Simulation summary

GGA-PBE gives Hf3MoN2 (Amm2) (+1.2% uniaxial strain along [001]) a longest Hf–neighbour distance in the first coordination sphere of 2.243 Å and an average transverse strain of -0.284 %. GGA-PBE predicts that ordered Hf0.5Ti0.5O2 (P2/c, no. 13) (-0.8% biaxial strain in the (001) plane) has a longest Hf–neighbour distance in the first coordination sphere of 2.203 Å and a lattice strain perpendicular to the (001) planes of 0.598 %. GGA-PBEsol gives Hf5 N2 Sc2 Zr1 (Amm2, no. 38) (-0.75% biaxial strain in the (100) plane) a longest Hf–neighbour distance in the first coordination sphere of 2.366 Å and a lattice strain perpendicular to the (100) planes of 0.565 %. r²SCAN gives C1 Hf3 N2 (P2/m, no. 10) (+1% biaxial strain in the (100) plane) a longest Hf–neighbour distance in the first coordination sphere of 2.313 Å and a lattice strain perpendicular to the (100) planes of -0.546 %. GGA-PBE predicts that Hf3TiVN5 (Imm2) (+2% uniaxial strain along [010]) (remark: doubtful) has a longest Hf–neighbour distance in the first coordination sphere of 2.256 Å and an average transverse strain of -0.380 %. GGA-PBE gives ordered Hf0.75Ti0.25N (C2/m, no. 12) (-0.75% biaxial strain in the (010) plane) a longest Hf–neighbour distance in the first coordination sphere of 2.281 Å and a lattice strain perpendicular to the (010) planes of 0.519 %. GGA-PBEsol gives HfZrTi2N4 (Pmmm) a longest Hf–neighbour distance in the first coordination sphere of 2.192 Å. GGA-PBE predicts that Hf1 Si4 Ti1 Zr2 (Pm, no. 6) (-1% uniaxial strain along [001]) has a longest Hf–neighbour distance in the first coordination sphere of 2.887 Å and an average transverse strain of 0.228 %. GGA-PBE predicts that Hf1 O8 Ti1 Zr2 (Cm, no. 8) (at 8 GPa) has a longest Hf–neighbour distance in the first coordination sphere of 2.106 Å and a volumetric change of -4.205 %. r²SCAN gives Hf3 Nb1 O8 (P2/m, no. 10) (+3% uniaxial strain along [010]) a longest Hf–neighbour distance in the first coordination sphere of 2.109 Å and an average transverse strain of -0.991 %. GGA-PBEsol gives ordered Hf0.5Zr0.5O2 (Pc, no. 7) (+2.25% uniaxial strain along [001]) a longest Hf–neighbour distance in the first coordination sphere of 2.251 Å and an average transverse strain of -0.523 %. r2SCAN+D3(BJ) predicts that ordered Hf0.75Zr0.25Se2 (C2/m, no. 12) (-1% biaxial strain in the (100) plane) has a longest Hf–neighbour distance in the first coordination sphere of 2.657 Å and a lattice strain perpendicular to the (100) planes of 0.444 %. GGA-PBEsol gives ordered Hf0.5Ti0.5Si (Pmc2_1, no. 26) a longest Hf–neighbour distance in the first coordination sphere of 2.839 Å. r2SCAN+D3(BJ) predicts that Hf1 Pt1 S4 (P2/m, no. 10) (+0.75% biaxial strain in the (100) plane) has a longest Hf–neighbour distance in the first coordination sphere of 2.537 Å and a lattice strain perpendicular to the (100) planes of -0.649 %. r²SCAN predicts that ordered Hf0.25Ti0.75Si (Pmmm, no. 47) (+3% biaxial strain in the (001) plane) has a longest Hf–neighbour distance in the first coordination sphere of 2.917 Å and a lattice strain perpendicular to the (001) planes of -2.604 %. r²SCAN predicts that Hf1 O4 Si1 (Fmmm, no. 69) has a longest Hf–neighbour distance in the first coordination sphere of 1.939 Å.